DFT results

| formula | symmetry | system | functional | remark | calculated energy gap [eV] | experiment |
|---|---|---|---|---|---|---|
| SnCN2H5Cl3 | Amm2 | - | HSE06@PBE | - | 2.33 | - |
| CdZnSnO4 | Pmc21 | - | HSE06@PBE | - | 2.36 | - |
| Ti2N2FBr | Pmm2 | - | PBEsol+U | - | 0.86 | - |
| ZrSiC2 | P3m1 | +1% strain applied along the [1-100] axis | HSE06@PBE | - | 1.43 | - |
| RbH | Fm-3m | in the KH lattice | GW (G₀W₀@PBE) | - | 4.93 | - |
| Rh5B4 | P63/mmc | at 5 GPa | PBEsol | - | 0.00 | - |
| In2AlSb3 | I-4m2 | - | HSE06@PBE | - | 0.77 | - |
| NbWS4 | P-6m2 | +2% strain applied along the [11-20] axis | PBE+D3(BJ) | - | 0.00 | - |
| CuAu-ordered In0.5Ga0.5Sb | P-4m2 | - | PBE0 | doubtful: the run may have ended in a false, metastable or unconverged electronic or spin state | 0.38 | In0.5Ga0.5Sb (alloy, F-43m): band gap = 0.34 eV |
| Sr3ZrOsO7 | I4mm | - | r²SCAN+rVV10 | - | 0.00 | - |
| Li2MnF4 | Cmmm | -2% biaxial strain parallel to (001) | PBEsol | - | 1.97 | - |
| Be3ZnO4 | Amm2 | +1.5% uniaxial strain along [010] | HSE06@PBE | - | 5.41 | - |